Simulation summary

| Crystal | Space group | Case | Functional | Remark | Result |
|---|---|---|---|---|---|
| TiN (100), bare | - | bis(tert-butylimido)bis(dimethylamido)molybdenum adsorbed on a full inhibitor layer of aniline (bound by aniline → C6H6N* + ½ H2; 4.5 per nm²), less one molecule per cell,, 1.78 nm² cell | optB88-vdW//r2SCAN+rVV10 | not checked against measurements | non-dissociative adsorption energy (negative if bound) -1.02 eV |
| substitutional Ru on Al sites at the Σ27 (1 -4 1)/(-11 -4 5) asymmetric grain boundary (35.4°) of CsCl-type RuAl | - | lowest arrangement found, 7.06 antisite atoms per nm² | RPBE | not checked against measurements | mean segregation energy E_seg per antisite atom referenced to a substitutional site in bulk RuAl (negative = favorable) -0.67 eV |
| α-cristobalite SiO2(101) with 4.9 single silanols per nm² | - | N atom (in C6H19N3OTa; bonded to 2 C and Ta; N-C 1.46 Å, N-Ta 1.98 Å; one of 2 alike) of the adsorbed product of the step O-Ta(NMe2)4* + H2O → O-Ta(NMe2)3(OH)* + HNMe2 (earlier: Ta(NMe2)5 binds at O-H and loses NMe2 as HNMe2), coverage 0.61 per nm² | r2SCAN ΔSCF on r2SCAN+rVV10 geometries | its lab check passed, but had no case like this; the product may have lower forms | N 1s BE (vs. E_vac of the adsorbate-free surface, one-point calibration to experiment) 404.03 eV |
| non-polar orthorhombic (Pbcn) HfO2 with Sc on 6.25% of the cation sites and compensating vacancies on 1.56% of the O sites | - | stress-free, one quasi-random Hf30Sc2O63 cell | r2SCAN+rVV10 | - | Bader charge of Sc (average) 2.12 e; Bader charge of Hf (average) 2.73 e; Bader charge of O (average) -1.37 e |
| C | Fd-3m | B on C's site next to a vacancy of C, charge -1, spin 1, about C3v symmetry, nucleus: C with 4 C at 1.51 to 1.56 Å, 1.51 Å from the atom with the most spin, mean of 3 alike | HSE | - | isotropic HFCC for ¹³C -9.27 MHz; b(¹³C) (where A∥ = a + 2b) 0.67 MHz; spin-up minus spin-down electron count in the atom's Voronoi cell -0.005 electrons; net s-electron spin within the atom's projector augmented-wave sphere -0.003 electrons; p-orbital spin population in the atom's PAW sphere -0.012 electrons |
| cleavage of the Ga–As bond by aqueous OH⁻ in the GaCl2(H2O)-AsH2 cluster model of GaAs | - | 3 further explicit waters, etchant at 1 mol/L, an alternative to the lowest path found, hydrolysis | LC-ωPBE-D3(BJ)/SMD//B3LYP-D4 | this method missed its lab check; the metal has fewer neighbors than in many solids, so may react far more easily than its film; the metal may hold too few waters; ωB97M-V's barriers on metals are below measured ones | Δ‡G at 25 °C (greatest increase from the reactants or any preceding local minimum) 119.6 kJ mol⁻¹ |
| amorphous In-Zn oxide (In:Zn = 1:1) | - | Zn atom (neighbours O at 1.87, 1.91 and 2.00 Å; H at 1.63 Å; nearest metal Zn at 2.85 Å; 1.63 Å from the defect) at interstitial H (charge 0; as H on metal; nearest metals Zn at 1.6 Å, Zn at 1.9 Å, In at 2.4 Å, Zn at 3.1 Å and Zn at 3.2 Å) | LAK on r2SCAN geometries | a learned potential made the glass; the structure isn't a minimum in HSE06; this form is never the stable one in HSE06 | s-channel spin population in the atom's projector augmented-wave sphere -0.007 electrons; p-orbital spin population in the atom's PAW sphere 0.021 electrons; d spin density integrated over the atom's PAW sphere 0.071 electrons |
| Hf(NMe2)4 adsorbed on hydroxylated monoclinic ZrO2(-111), with 4.5 bridging OH per nm² | - | coverage 0.75 per nm², intact | r2SCAN+rVV10 | a bond of the surface opens | distortion energy of the surface on adsorption 1.29 eV; deformation energy of the adsorbate 2.87 eV; interaction energy between the deformed adsorbate and the deformed surface -7.13 eV; dispersion component of the adsorption energy from the nonlocal correlation functional -1.13 eV |